First-principles data

compound & symmetry & system & theory & remark & result \\
\hline
Nb$_{3}$W$_{9}$S$_{16}$Cl$_{2}$Te$_{6}$ & Cm & dopants on mutually distant sites & HSE06+D3(BJ) & - & D(E) averaged from about 0.4 eV below to about 0.4 eV above E$_{F}$ 0.173 states/eV per atom \\
MgZrPtPd (110) surface & F-43m & 9.2 Å thick film & r2SCAN & - & surface formation energy 1.4 J m-2 \\
CrNi$_{5}$ & P-62m & - & r2SCAN & doubtful & compression modulus 202 GPa \\
IrF$_{3}$ (10-10) surface & R-3c & 5.7 Å thick film & PBEsol & - & surface formation energy 1.4 J m-2 \\